crystal & space group & case & method & remark & result \\
\hline
gas-phase dissociative ionization e⁻ + MeOCH2CH2OMe → CH3OCHCH2OCH3 + H⁺ + 2 e⁻ & - & parent molecule: 1,2-dimethoxyethane & r²SCAN-D4//ωB97X-D3(BJ) & - & 0 K thermochemical limit for the reaction 17.35 eV \\
isolated neutral Li–Hf diatomic system & - & lowest electronic state found, classical scattering by the repulsive part of the potential, Li striking Hf at rest, by laboratory energy & scalar-relativistic r²SCAN & not checked against measurements & S$_n$(E = 104 eV) 15.9 eV Å²; S$_n$(E = 312 eV) 25.2 eV Å²; S$_n$(E = 1039 eV) 37.9 eV Å²; S$_n$(E = 3117 eV) 48.2 eV Å² \\
wurtzite AlN with La on 25% of the cation sites & - & stress-free, one quasi-random Al36La12N48 cell & LDA & - & static k value perpendicular to the c-axis at fixed strain 13.91; clamped static relative permittivity along the c axis 16.00 \\
the gas-phase reaction CoBr2 + SiH4 → CoHBr + SiH3Br & - & - & ωB97M(2)//PBE0-D3(BJ) & not checked against measurements & enthalpy of reaction at 298 K 95.8 kJ mol⁻¹ \\
V_O near the interfaces of a HfO$_2$/SiO$_2$ bilayer on Si(001) & - & 2.6 Å into the amorphous SiO2 from interface 1, the upper (001) face of Si against SiO2, total charge 0, reaction: among the atoms of Si-Si + HF, a step that breaks F-H and forms Hf-O, O-Hf, Si-H and Si-F & HISS + transition-state theory with a kT/h prefactor & one path at one site in one model; a more direct path may be much lower; the reactants have a lower arrangement; not checked against measurements & log10 of the ZPE-corrected forward rate constant in s⁻¹ at 125 °C 3.8; log10 of the ZPE-corrected forward rate constant in s⁻¹ at 400 °C 7.8 \\
a-In–Ga–Zn–O with cation ratio In:Ga:Zn = 5:1:3 & - & O atom (bonded to 2 In and 2 Zn at 2.01 to 2.15 Å), defect-free, quenched sample 3 & HSE06 on r²SCAN geometries & such values missed their lab check; a learned potential made the glass & ¹⁷O C_Q -2.40 MHz \\
an extra Sb atom in amorphous InGaZnO4 & - & charge +5, mean over cells' lowest sites & r2SCAN & this method missed its lab check; a learned potential made the glass & nearest-neighbour distance from Sb 1.94 angstrom \\
RhAl & Pm$\bar{3}$m, #221 & isolated [100] wire in vacuum, 0.95 nm in diameter,, 16 atoms per repeat, as Al8Rh8, 300 K, current along the wire & PBEsol + non-self-consistent spin-orbit coupling on rescaled r²SCAN geometries & not checked against measurements & Sharvin conductance 7.35 G₀; conductance per unit cross-section in the ballistic limit 0.806 ×10¹⁵ S/m²; ballistic G/A as a fraction of the bulk value 1.69; σ/σ$_{bulk}$ (same constant τ) 1.37 \\
β-Ga2O3 & C2/m & Ni on Ga's site, charge -1, spin 1, on the Ga site with 6 O at a mean 2.00 Å, about Cs symmetry, nucleus: O with 2 Ga at 1.80 to 1.90 Å and 1 Ni at 2.03 Å, 2.03 Å from the atom with the most spin, mean of 2 alike & HSE06 & - & smallest-magnitude principal value of the ¹⁷O hyperfine tensor -18.3 MHz; oxygen-17 hyperfine interaction tensor eigenvalue with the middle absolute value -18.4 MHz; ¹⁷O A-tensor eigenvalue of largest magnitude -32.0 MHz; core spin-polarisation contribution to A$_{iso}$(¹⁷O) 2.71 MHz \\
monoclinic HfO$_2$($\bar{1}$11) with hydroxyl coverages of 2.3 OH/nm² (terminal) and 2.3 OH/nm² (bridging) & - & reaction O-Hf(OMe)3* + H2O → O-Hf(OH)(OMe)2* + MeOH (co-reactant's ligand exchange; following O-H* + Hf(OMe)4 → O-Hf(OMe)3* + MeOH; the grafted Hf is bonded to two O of the surface), 1.31 nm² cell & transition-state theory on rev-vdW-DF2//r²SCAN+rVV10 & r2SCAN+rVV10 missed its lab check on barriers; the barrier may be largely the molecule's release from another site; the products lie above the transition state & log10(rate/s⁻¹) per free site from the gas at 1 Torr, 300 °C 3.3; log10(rate/s⁻¹) per free site from the gas at 1 Torr, 400 °C 3.1; log10 k (s⁻¹) for barrier crossing from the adsorbed state, 100 °C 0.7; log10 k (s⁻¹) for barrier crossing from the adsorbed state, 200 °C 3.4; log10 k (s⁻¹) for barrier crossing from the adsorbed state, 300 °C 5.1; log10 k (s⁻¹) for barrier crossing from the adsorbed state, 400 °C 6.3 \\
gallium zinc oxide (amorphous, 1 Ga per 5 Zn) & - & O atom (bonded to 3 Zn at 1.93 to 1.96 Å), defect-free, quenched sample 1 & LAK on r²SCAN geometries & such values missed their lab check; a learned potential made the glass & ¹⁷O C_Q 4.07 MHz \\
4H-SiC & P63mc & C on Si's site next to F on C's site, in its lowest form at each charge & r2SCAN & not checked against measurements & (+/2+) thermodynamic transition level above the valence band edge 1.24 eV; pressure coefficient of the (+2/+1) transition level relative to the valence band maximum 6 meV/GPa; linear pressure coefficient of E$_{CBM}$ − ε(+2/+1) -4 meV/GPa \\
gas-phase reaction Ti(iBu)Cl3 → TiHCl3 + Me2C=CH2 & - & - & r²SCAN-D4//PBE0-D3(BJ) & not checked against measurements & enthalpy of reaction at 298 K 134.3 kJ mol⁻¹ \\
Zn at the coincidence-site interface formed by joining Cu(111) to Ru(0001) & - & one solute atom per 0.72 nm², matched at 13:12 surface cells, rotated by 16.1°, Ru strained by -2.7% and -2.7% & r2SCAN & this method missed its lab check; an idealized interface, with no sites tried inside the Ru; the conductor would break within itself first & effect of solute on work of separation, per solute atom, Rice-Wang (positive = cohesion-enhancing, negative = embrittling), Ru-side fracture surface carrying the solute 0.29 eV; Δ(2γ_int), solute on the Ru fracture surface 0.06 J/m² \\
Ir & Fm$\bar{3}$m, #225 & Ru in solid solution & RPBE on r²SCAN geometries & the same calculation in r2SCAN missed its lab check on differences between solutes & equilibrium activation enthalpy of vacancy-assisted diffusion, with its most stable site as the zero of energy 4.08 eV \\
short-circuited Ru(0001)/Hf$_{0.5}$Zr$_{0.5}$O$_2$(111)/Ru(0001) capacitor with a polar Pca2_1 film & - & 6 cation planes thick, ordered alloy, hcp Ru strained to fit the film, abrupt single-domain model, polarization counted from cubic fluorite, with 1 O added for each outermost cation at its top interface, polarized away from the top interface, at the interface that the polarization points away from & r²SCAN+rVV10 & not checked against measurements; the film reconstructed here & Zr(film)–Ru(electrode) contacts per unit interface area 4.4 per nm²; minimum Zr(film)–Ru(electrode) interatomic distance d$_{min}$ 3.71 angstrom; average length of interfacial contacts between Zr atoms of the film and Ru atoms of the electrode 3.75 angstrom \\